Calculations on Hg3TeI4(001) (space group I-4m2) with DD-RSH-CAM, as a correction to r²SCAN+rVV10 yield a DD-RSH-CAM ionization energy (IE) of the lowest-energy facet of 6.65 eV and an electron affinity χ calculated with DD-RSH-CAM of 4.71 eV.